DFT results

r²SCAN+rVV10 predicts that a free-standing (110) slab of tetragonal (P42/nmc) Hf0.5Zr0.5O2 with 6 cation layers (indexed with a = 3.6 Å, b = 3.6 Å, c = 5.2 Å, alternating Hf/Zr layers, coverage of 2 NH3 per 26 Å² surface cell on each side) (remark: not checked against measurements; it may have no barrier to the lower form; only metastable) has an average Bader charge per cation in cation layer 1 from each surface, both sides averaged of 2.62 e, an average Bader charge per cation in cation layer 2 from each surface, both sides averaged of 2.67 e and an average Bader charge per cation in cation layer 3 from each surface, both sides averaged of 2.68 e.
r²SCAN+rVV10 predicts that a free-standing (101) slab of tetragonal (P42/nmc) ZrO2 with 5 cation layers ((a, b, c) = (3.6, 3.6, 5.2) Å for indexing, bare slab in a (2 × 1) simulation cell) (remark: not checked against measurements) has an average Bader charge per cation in cation layer 1 from each surface, both sides averaged of 2.67 e, an average Bader charge per cation in cation layer 2 from each surface, both sides averaged of 2.69 e and an average Bader charge per cation in cation layer 3 from each surface, both sides averaged of 2.69 e.
r²SCAN+rVV10 gives a slab model of the orthorhombic Pca21 HfO2 (100) surface (free-standing, 2 cation layers) (polar c axis, coverage of 2 H2O per 25 Å² on each face) (remark: not checked against measurements) an average Bader charge per cation in cation layer 1 from each surface, both sides averaged of 2.65 e.